We ran r²SCAN+rVV10 on rev-vdW-DF2 geometries on an ordered monolayer of the aminosilane C14H16F17NSi (O-H* + R-SiMe2(NMe2) → O-SiMe2R* + HNMe2, R = 1H,1H,2H,2H-perfluorodecyl) on α-quartz SiO2(0001) with 9.7 geminal silanols per nm² (1.95 molecules per nm², 2 per cell) (remark: not checked against measurements) and found that its monolayer formation energy per molecule from the uncoated substrate and the vapor (negative values favorable) is -1.29 eV.
When an O atom (bonded to 1 In, 1 Ga and 1 Zn; 3.52 Å from the defect) at interstitial H (charge -1; as H on metal; nearest metals Zn at 1.7 Å, In at 1.8 Å, Ga at 2.5 Å, Zn at 3.3 Å and Zn at 3.3 Å) in amorphous InGaZnO4 (cooled at 270 K/ps) is calculated with HSE06 on r²SCAN geometries (remark: such values missed their lab check; a learned potential made the glass; usually not the lowest form at this charge), the oxygen-17 quadrupolar coupling C_Q is 4.09 MHz.